PBEsol ΔSCF on r2SCAN+rVV10 geometries gives an Al atom (in CH3AlCl; bonded to C and Cl, and to 2 N and Al of the surface) of reacted AlMe2Cl (split into CH3AlCl (on Al and N) and CH3 (on Al)) on bare AlN(10-10) (coverage 1.08 per nm²) (remark: its lab check passed, but had no case like this; its calibration, in a metal, may not carry over; other products may be lower) a binding energy E$_{b}$ of the aluminum 2p3/2 level with respect to the vacuum level of the surface without adsorbates (calibrated to one measured line) of 78.75 eV.
r2SCAN ΔSCF on r2SCAN+rVV10 geometries predicts that a surface Al atom (bonded to 3 O, and to F of the adsorbate; 0.4 Å above the adsorbate-free surface's top heavy atom; one of 2 alike) beside reacted NF3 (split into NO (with O from the slab, with no bond to the surface) and 3 × F (on Al)) on bare α-Al2O3(0001) (coverage 0.73 per nm²) (remark: its lab check passed, but had no case like this; its calibration, in a metal, may not carry over; other products may be lower) has a binding energy E$_{b}$ of the aluminum 2p3/2 level with respect to the vacuum level of the surface without adsorbates (calibrated to one measured line) of 78.17 eV.
RPBE ΔSCF on r2SCAN+rVV10 geometries gives a surface Al atom (bonded to 6 Ni and 3 Al, and to F of the adsorbate; 0.1 Å above the adsorbate-free surface's top heavy atom) beside reacted ClF3 (split into Cl (on Al and Ni) and 3 × F (on Al)) on pristine NiAl(110) (adsorption density 1.08 nm⁻²) (remark: its lab check passed, but had no case like this; its calibration, in a metal, may not carry over; other products may be lower) a binding energy of the Al 2p3/2 photoemission line (zero at the Fermi level, calibrated using one measured line) of 72.94 eV.
PBEsol ΔSCF on r2SCAN+rVV10 geometries predicts that a surface Al atom (bonded to 3 Al, and to 2 O of the adsorbate; 0.9 Å above the adsorbate-free surface's top heavy atom) beside the adsorbed product of the step MoO2Cl2 → MoOCl2* + O* on clean (111) surface of aluminum (adsorption density 0.91 nm⁻²) (remark: its lab check passed, but had no case like this; the product may have lower forms) has a binding energy of the Al 2p3/2 photoemission line (zero at the Fermi level, calibrated using one measured line) of 73.51 eV and an Al 2p3/2 BE shift from the substrate signal of 0.86 eV.
RPBE ΔSCF on r2SCAN+rVV10 geometries gives a surface Al atom (bonded to 6 Ru and 4 Al, and to Al of the adsorbate; 0.1 Å below the adsorbate-free surface's top heavy atom) beside intact adsorbed AlMeCl2 on bare RuAl(110) (coverage 1.00 per nm²) (remark: its lab check passed, but had no case like this; its calibration, in a metal, may not carry over; at best metastable, as a reacted form is lower) a binding energy of the Al 2p3/2 photoemission line (zero at the Fermi level, calibrated using one measured line) of 71.84 eV.